First-principles data

Compound; Space group; Case; Method; Remark; Result; measured
4H-SiC (P63mc) with a substitutional Al concentration of 1.3×10²¹/cm³ (2.78% of Si lattice sites); -; neutral dopants periodically arranged on hexagonal sites (4 C neighbors, symmetry 3m), undoped lattice constants from r2SCAN, SOC omitted; TASK on r²SCAN geometries; "not checked against measurements; another form is close in energy, and other methods may prefer it"; "energy difference between the valence band edge and the Fermi level (Ev − EF) 0.175 eV; E_CBM − EF 3.095 eV"; -
dissociation of adsorbed CH3N(C)CH2CN(CH2)CH3 into adsorbed CH3N(C)CH2CN(CH)CH3 and H on Ni(111); -; -; RPBE//rev-vdW-DF2; not checked against measurements; ΔE_rxn (species adsorbed separately) 0.03 eV; -
Ir(111), with a quarter layer of O in fcc hollows (2×2); -; "C atom (in CO; bonded to O, and to 3 Ir of the surface) of reacted Mo(CO)6 (split into C5MoO5 (on Ir and O) and CO (on Ir)), coverage 0.98 per nm²"; r²SCAN ΔSCF on r²SCAN+rVV10 geometries; "not checked against measurements; other products may be lower"; "chemical shift ΔEb of the C 1s photoelectron line after adding the work function of the surface without adsorbates, taking C attached to O and Mo in gas-phase Mo hexacarbonyl as zero -2.20 eV; initial-state part of the C 1s shift (relative to C bonded to O and Mo in gaseous hexacarbonylmolybdenum, after adding the adsorbate-free surface's work function) 0.60 eV; final-state (screening) part of the C 1s shift (relative to C bonded to O and Mo in gaseous hexacarbonylmolybdenum, after adding the adsorbate-free surface's work function) -2.80 eV"; -
the reaction cyclo[CH(SiH2)CHCHCHCH]* → cyclo[CH(SiH)CHCHCHCH]* + H* on Si-terminated PtSi(011) (axes b < a < c); -; -; optB88-vdW//rev-vdW-DF2; "the same calculation in rev-vdW-DF2 missed its lab check; the barrier may be too low, as DFT didn't follow the whole path"; transition-state energy relative to the adsorbed reactant 0.81 eV; -
TiN; Fm-3m; (153) surface, unreconstructed, vicinal to N-ended (111), lowest-energy edge termination in PBEsol at midway chemical potentials, whose least coordinated atom is N with 3 neighbours, with 1 fewer N atom per period than the crystal and its terraces would have; r²SCAN+rVV10 on rescaled PBEsol geometries; not checked against measurements; WF 3.8 eV; TiN (Fm-3m): work function = 3.9 eV (device electrode)
amorphous InGaZnO4; -; "O atom (bonded to 2 In and 2 Ga; 2.48 Å from the defect) at an O vacancy holding one H (charge -1; as H on metal; the missing O was bonded to 1 In, 1 Ga and 1 Zn; nearest metals In at 1.8 Å, Zn at 1.9 Å, Ga at 2.1 Å, In at 2.7 Å and In at 3.5 Å)"; HSE06 on r²SCAN geometries; "such values missed their lab check; a learned potential made the glass; it may ionize in a larger cell; metals trap two of the electrons, and in HSE06 such forms are almost never as stable as charge +1; the sign means little, as η is near 1"; ¹⁷O quadrupolar coupling constant C_Q 3.44 MHz; -
rutile TiO2; -; Ti-site Ag, total magnetic moment 0 μB for q = -1 and 1 μB for q = -2, metastable configuration at q = -2; DFT-HSE06; "the spin is unsure; a lower electronic state was found; depends on the cell's size; such values missed their lab check"; "Franck–Condon shift dFC in charge state -1, from the geometry of charge state -2 1.02 eV; Huang–Rhys factor S for relaxation in charge state -1 from the geometry of charge state -2 26; 1D effective phonon energy ħΩ, charge -1, -1/-2 CCD 33 meV; Franck–Condon shift dFC in charge state -2, from the geometry of charge state -1 1.13 eV; Huang–Rhys factor S for relaxation in charge state -2 from the geometry of charge state -1 38; 1D effective phonon energy ħΩ, charge -2, -1/-2 CCD 25 meV"; -
Ta; Im-3m; Sn on Ta's site at the top of the slip by 1/2[1-11] on (110); RPBE on r²SCAN geometries; not checked against measurements; segregation energy at the site closest to the fault plane (negative = bound) -0.075 eV; -
N vacancy near the interface of Si3N4 on the polar faces of GaN; -; depth 1.2 Å in a-Si3N4 from interface 1 with the Ga face (0001) of GaN, site with 1 Ga and 2 Si neighbours; DFT-HSE06; "one site in one model; this method missed its lab check"; Fermi contact coupling of 29Si at the atom carrying the most spin, charge state +2 -246.4 MHz; -
hexagonal Mg2Ga; P-62c; r2SCAN-relaxed structure; LAK + Boltzmann transport with a constant mean free path; the same calculation in r2SCAN missed its lab check; "1/(e·abs(mean RH)) at 295 K 4.10 ×10²² cm⁻³; Hall mobility per nanometre of carrier mean free path (T = 295 K) 0.772 cm²/(V s)"; -
aluminum at the coincidence interface joining Ru(0001) to bcc Ta(110); -; 0.76 nm² of interface per solute atom, supercell with 6:5 surface cells, rotation angle 19.5°, in-plane strains in Ta of 0.2% and -1.8%; DFT-PBEsol; "the same calculation in r2SCAN missed its lab check; an idealized interface, with no sites tried inside the Ta; the conductor would break within itself first"; free-surface minus interface segregation energy per solute atom (Rice-Wang, negative = embrittling), with the solute on the Ru fracture surface -0.85 eV; -
clean Si(001)-2×1; -; "reaction SiF4(g) → SiF3* + F* (dissociative adsorption; the two halves go to the two atoms of one dimer) at whichever two nearby dimer atoms give the lowest path (bare Si and bare Si), 2.36 nm² cell"; rev-vdW-DF2//r²SCAN+rVV10; r2SCAN+rVV10 missed its lab check on barriers; "energy barrier measured from the adsorbed state 0.40 eV; transition-state energy relative to the separated reactants 0.13 eV; reverse activation barrier Ea(rev) 1.81 eV; maximum uphill energy along the reaction pathway, from any state to any later one 0.40 eV"; -
α-cristobalite SiO2(101) slab bearing 4.9 single silanols (≡Si-OH) per square nanometer of surface; -; band of the antisymmetric deformation of CH3 bonded to Si (4 modes per cell) at the reacting site after the step O-H* + SiMe2(NMe2)2 → O-SiMe2(NMe2)* + HNMe2, 1.6 nm² supercell; DFT-PBEsol; "not checked against measurements; the product may have lower forms"; infrared band strength per cell for out-of-plane polarisation 7.9 km/mol; -
the gas-phase dissociative ionization e⁻ + ZnMe2(NHMe2) → ZnMe(NHMe2)⁺ + CH3 + 2 e⁻; -; -; ωB97M-V//ωB97X-D3(BJ); not checked against measurements; thermochemical threshold Eth(0 K) 7.94 eV; -
non-crystalline In–Ga–Zn oxide with [In]:[Ga]:[Zn] = 2:1:1; -; O atom (bonded to 3 In at 2.08 to 2.14 Å), defect-free, melt-quenched sample 1; r²SCAN with semicore states; "such values missed their lab check; a learned potential made the glass"; ¹⁷O quadrupolar coupling constant C_Q 5.42 MHz; -
monoclinic Ga2O3; -; O-site C adjacent to an interstitial H atom, charge +1, at a 3-fold site of O, C1 symmetry, local vibrational mode: the 4th highest of 4; DFT-r2SCAN; may lie within the host's longitudinal optical band; "fraction of the mode's kinetic energy localized on the defect's C atom 0.86; kinetic energy distribution (KED) fraction for one gallium atom 1.93 Å from the defect's carbon 0.03; kinetic energy distribution (KED) fraction for one gallium atom 1.98 Å from the defect's carbon 0.02; normalized kinetic energy distribution (KED) weight in the mode for a neighboring O atom 1.61 Å away from the defect's C 0.02"; -
SiH4 on aminated monoclinic HfO2(001) bearing 3.8 nm⁻² bridging NH2 and 3.8 nm⁻² bridging OH; -; molecular adsorption, coverage 0.95 nm⁻²; r²SCAN+rVV10; the surface is metastable, as it has a lower form; "E_def(surface) 0.01 eV; E(adsorbate in adsorbed geometry) − E(relaxed free adsorbate) 0.00 eV; interaction energy of the deformed adsorbate and surface -0.35 eV; non-local van der Waals contribution to the adsorption energy -0.19 eV; change in vibrational zero-point energy (ZPE) due to adsorption 0.04 eV; ω_max of the adsorbate (harmonic) 2257 cm^-1"; -
amorphous In-Ga oxide (In:Ga = 1:1); -; "O atom (bonded to 3 In; to 3 In and 1 Ga without the defect; 2.32 Å from the defect) at an O vacancy holding one H (charge +1; as H on metal; the missing O was bonded to 2 In and 2 Ga; nearest metals In at 2.2 Å, Ga at 2.4 Å, Ga at 2.4 Å, In at 2.8 Å and Ga at 3.4 Å)"; HSE06 on r²SCAN geometries; "such values missed their lab check; a learned potential made the glass; the sign means little, as η is near 1"; ¹⁷O quadrupolar coupling constant C_Q -4.97 MHz; -
gas-phase reaction SiCl(CH3)3 + Si(OH)(NH2)3 → Si(CH3)3(OSi(NH2)3) + HCl; -; "second reactant: a molecular model of a silanol on nitride; surface modeled: silicon nitride"; r²SCAN-D4//ωB97X-D3(BJ); not checked against measurements; ΔH_rxn at 298 K -12.6 kJ mol⁻¹; -
third transition state in the aqueous cleavage of the Si-N bond of Si(NH2)3-N(SiH3)2 (a cluster model of silicon nitride) by water; -; "3 further explicit waters, in pure water, associative path; at this point: Si-N breaks"; ωB97M-V/SMD//B3LYP-D4; -; "WBI of the Si–N bond to the leaving group 0.18; IAO charge on the central Si atom 1.76 e; leaving N atom charge (IAO) -1.16 e"; -
bare W(110); -; "reaction HfCp(NMe2)3 → C11H22HfN3* + H* (by C-H scission; HfCp(NMe2)3 = (cyclopentadienyl)tris(dimethylamido)hafnium) at a full inhibitor layer of N,N-dimethylaniline (bound by PhNMe2 → C8H10N* + ½ H2; 2.0 per nm²), 1.48 nm² cell, gas at 10 Pa"; transition-state theory on r²SCAN+rVV10; "not checked against measurements; a product has no bond to the surface, and might desorb; assumes that the H is carried off; with estimated vibrations"; "log10 of the net turnover frequency in s⁻¹ at 150 °C, neglecting competing reactions -15.2; log10 of the net turnover frequency in s⁻¹ at 250 °C, neglecting competing reactions -13.6; log10 of the net turnover frequency in s⁻¹ at 350 °C, neglecting competing reactions -12.6"; -
single H2 molecule in an interstitial position in amorphous 1:5 Ga-Zn oxide; -; averaged over sites neighbouring voids; HSE06 (relaxed in HSE06); "a learned potential made the glass; not checked against measurements"; "lowest single-step barrier for H2 → M–H + OH (q = 0) 0.54 eV; lowest activation barrier ΔE‡ for single-step H2 migration (charge 0) 0.81 eV"; -
Al:HfO2 in the antipolar Pbca phase, 6.25 cation% Al, with compensating V_O on 1.56% of O sites; -; in-plane lattice fixed to the polar phase's (111) plane at +1% biaxial strain, most stable orientation of this phase, one Hf30Al2O63 special quasirandom structure; r²SCAN+rVV10; -; "volume/cation 32.90 Å3; mean in-plane stress (tensile positive) 4.2 GPa"; -
heavily indium-doped silicon (Fd-3m, 3.12% of sites substituted, 1.5×10²¹ cm⁻³); -; periodic charge-neutral doping, pristine r2SCAN lattice constants, SOC not included; DFT-r2SCAN; not checked against measurements; "energy difference between the valence band edge and the Fermi level (Ev − EF) 0.344 eV; E_CBM − EF 0.925 eV"; -